Simulation summary

TiMoC (titanium molybdenum carbide) (I-4m2, No. 119), (100)-oriented surface, 6.3 Å film; LDA (remark: doubtful: it includes the strain energy of another functional's geometry); surface energy: 2.6 J/m2
ordered Si0.5Sn0.25Ge0.25 (Pmm2, No. 25), Sb(Si) (next to 4 Sn), 1 in 12; AM05 (remark: doubtful: it includes the strain energy of another functional's geometry); substitution energy: 0.4 eV
AuAg5 intermetallic (P-3m1, No. 164), V(Ag)[0] (site 2 of 3), 24-atom cell; PBE (remark: doubtful); density of states within about 0.4 eV of the Fermi level: 0.258 states/eV per atom
Ti2TaNbSi4 (titanium tantalum niobium silicide) (Pmm2, No. 25); r²SCAN+SOC; density of states within about 0.4 eV of the Fermi level: 0.465 states/eV per atom
ordered Ta0.8Nb0.2C, (100) film, about 9 Å thick ({211} on the underlying cubic axes), with Ti for the outermost Ta; PBE; density of states within about 0.2 eV of the Fermi level: 0.365 states/eV per atom; spin polarisation near the Fermi level: -12.92 %; largest spin moment on one atom: 0.164 μB
Ge2SiN4 (Pm); HSE06+D3(BJ); calculated widest gap near the Fermi level: 4.212 eV; calculated gap between filled and empty levels: 4.212 eV
YSc2Al2N5 (R3m), neutral Al vacancy (site 1 of 2), 40-atom cell; PBEsol (remark: doubtful: the moment doesn't fit the electron count, so bands are partly filled on this k-mesh); calculated gap between filled and empty levels: 0.000 eV
In3Ga3As4PSb (Pm, No. 6); PBE; formation energy: -0.2 eV/atom
Li2CaGeO4 (lithium calcium germanate) (I-42m, No. 121), (100)-oriented surface, 10.3 Å film; PBEsol; electron affinity: 3.5 eV
TaNi3 intermetallic (Pmmn, No. 59), (100)-oriented surface, 8.5 Å film; LDA (remark: doubtful: it includes the strain energy of another functional's geometry); surface energy: 3.0 J/m2
MnCoPd2 intermetallic (Pmmm, No. 47), (110)-oriented surface, 4.4 Å film; PBE; work function: 4.7 eV
ordered Sn0.2Si0.3Ge0.5 (Cm, No. 8), Ge(Si)[0] (site 1 of 2), 30-atom cell, from the pure elements; r2SCAN; formation energy: 0.0 eV
Ge5Si2C (P3m1, No. 156), (11-20)-oriented surface, 7.5 Å film; PBEsol; mean distance to the nearest neighbour: 2.238 Å; distance between the film's outermost nuclei: 6.955 Å; shortest distance between two atoms: 1.847 Å
NaY2ScS4 (C2/m); PBE; volume: 21 Å³/atom
GeSSe, V(Se)[0] in a sheet, 36-atom cell, from the pure elements; r2SCAN (remark: doubtful: it includes the strain energy of another functional's geometry); formation energy: 0.2 eV
Pd2BiSb (P-6m2), (11-20) surface, 4.2 Å film; MACE-MPA-0 (machine-learned potential); surface energy: 0.6 J/m2
Nb2AsP (Pc), (010) surface, 9.6 Å film; r2SCAN (remark: doubtful: it includes the strain energy of another functional's geometry); surface energy: 2.0 J/m2
SnSi2GeO8 (P1, No. 1); r²SCAN+D3(BJ) (remark: doubtful: it includes the strain energy of another functional's geometry); energy of mixing from SnSi3O8 and SnGe3O8 in the C2 structure: 1.929 meV/atom
CoCuAl3 intermetallic (P3m1, No. 156), (11-20)-oriented surface, 4.0 Å film; PBEsol; surface energy: 1.8 J/m2
Ge2Si (I-4m2, No. 119), (100)-oriented surface, 8.0 Å film, hydrogen-capped; revPBE; ionization potential: 4.5 eV
α-silicon nitride, S(N) (site 3 of 4), 1 in 16; PBE+D3(BJ); net spin moment of the cell: 1 μB; largest spin moment on one atom: 0.175 μB
Fe3Co3Ni2Pd (P31m); EAM (force field); shear modulus (Hill average): 48.68 GPa; Young's modulus (Hill average): 131.8 GPa; highest zone-centre vibration of the computed cell: 265.1 cm⁻¹; energy of mixing from FeCoPd and FeCoNi in the P3m1 structure: 6.880 meV/atom
HfSSe (P3m1, No. 156), sheet, 5 layers; LDA (remark: doubtful); electron affinity: 5.4 eV
Mg4AsBr3Cl2 (P-62m, No. 189), Cu(Mg) (next to 2 As and 3 Br), 12.5% Cu; HSE06; calculated gap between filled and empty levels: 1.245 eV; largest spin moment on one atom: 0.369 μB